{"formula": "IrSnS4", "sg": "P2/m", "case": "sheet, 2 layers", "xc": "DFT (LDA)", "ionization potential (IP) [eV]": 5.80}
{"formula": "ordered PtS1.5Se0.5", "case": "point defect S_Se^0 in a sheet, 36-atom cell", "xc": "DFT (r2SCAN)", "remark": "doubtful", "ionization potential (IP) [eV]": 6.39}
{"formula": "(001) tetragonal MgBi2O6 surface", "sg": "P4_2/mnm", "case": "19.6 Å film", "xc": "HISS+SOC", "ionization potential (IP) [eV]": 8.55}
{"formula": "(11-20) rhombohedral ordered In0.25Ga0.75P0.75As0.25 surface", "sg": "R3m", "case": "7.9 Å film", "xc": "DFT-PBEsol", "ionization potential (IP) [eV]": 5.23}
{"formula": "(100) tetragonal TaAsO5 surface", "sg": "P4/n", "case": "16.6 Å film", "xc": "DFT-PBEsol", "ionization potential (IP) [eV]": 7.77}
{"formula": "2H-CdI2", "sg": "P-3m1", "case": "sheet, 4 layers", "xc": "PBE0@PBE", "ionization potential (IP) [eV]": 7.27}
{"formula": "(101) tetragonal BaPbCl4 surface", "sg": "P4/mmm", "case": "12.2 Å film", "xc": "hybrid DFT (HSE06)", "ionization potential (IP) [eV]": 7.72}
{"formula": "(010) monoclinic SrTaF7 surface", "sg": "P2_1/m", "case": "10.8 Å film", "xc": "hybrid DFT (HSE06)", "ionization potential (IP) [eV]": 10.77}
{"formula": "(010) monoclinic ordered Cd0.2Hg0.2Zn0.6Te surface", "sg": "Cm", "case": "4.4 Å film", "xc": "PBEsol+D3(BJ)", "ionization potential (IP) [eV]": 5.30}
{"formula": "(11-20) rhombohedral CdInSbSe surface", "sg": "R3m", "case": "13.4 Å film", "xc": "DFT (r2SCAN)", "ionization potential (IP) [eV]": 5.16}
{"formula": "(010) orthorhombic Hg3S2Se surface", "sg": "Cmc2_1", "case": "3.6 Å film", "xc": "HISS+SOC", "ionization potential (IP) [eV]": 6.12}
{"formula": "InGa2Al3P6", "sg": "C2", "case": "(100) surface, 5.9 Å film", "xc": "r2SCAN+D4", "ionization potential (IP) [eV]": 5.83}
{"formula": "(001) orthorhombic RbKS surface", "sg": "Pnma", "case": "9.4 Å film", "xc": "r2SCAN+D4+SOC", "ionization potential (IP) [eV]": 2.97}
{"formula": "Cs2NaTiF6", "sg": "Fm-3m", "case": "(110) surface, 12.3 Å film", "xc": "HISS", "remark": "doubtful: this k-mesh is coarse for a metal", "ionization potential (IP) [eV]": 5.38}
{"formula": "Mg2MnCl6", "case": "point defect O_Cl (next to 1 Mg and 2 Mn) in a sheet, 1 in 18", "xc": "DFT (LDA)", "ionization potential (IP) [eV]": 6.26}
{"formula": "MnGa2O4", "sg": "C2/m", "case": "(010) surface, 7.5 Å film", "xc": "BEEF-vdW", "remark": "not the ground state", "ionization potential (IP) [eV]": 4.81}
{"formula": "monoclinic HfSSe", "sg": "C2/c", "case": "ultrathin sheet, 2 layers", "xc": "HSE12s", "ionization potential (IP) [eV]": 6.56}
{"formula": "(11-20) alpha-Ga2O3 surface", "sg": "R-3c", "case": "7.5 Å film", "xc": "DFT (r2SCAN)", "ionization potential (IP) [eV]": 7.39}
{"formula": "(11-20) trigonal Mg2NiO3 surface", "sg": "P-3m1", "case": "8.9 Å film", "xc": "r2SCAN+rVV10", "ionization potential (IP) [eV]": 4.24}
{"formula": "(11-20) rhombohedral Sr2AsI surface", "sg": "R-3m", "case": "13.7 Å film", "xc": "hybrid DFT (HSE06)", "ionization potential (IP) [eV]": 3.85}
{"formula": "Rb2LiRhBr6", "sg": "P-3m1", "case": "(10-10) surface, 12.6 Å film", "xc": "hybrid DFT (HSE06)", "ionization potential (IP) [eV]": 6.36}
{"formula": "Cs2NaVO4", "sg": "P21/m", "case": "(010) surface, 15.3 Å film", "xc": "hybrid DFT (HSE06)", "ionization potential (IP) [eV]": 6.01}
{"formula": "(001) monoclinic Ca4O3F2 surface", "sg": "C2/m", "case": "14.3 Å film", "xc": "DFT (LDA)", "ionization potential (IP) [eV]": 5.67}
{"formula": "(010) β-UCdO4 surface", "case": "3.5 Å film", "xc": "DFT (r2SCAN)", "ionization potential (IP) [eV]": 6.92}